First-principles data

C14H26AuF6N10Ni2O4P (P-1) was studied in DFT-HSE06, where its theoretical min. direct gap equals 3.84 eV and its theoretical band gap with SOC equals 3.85 eV.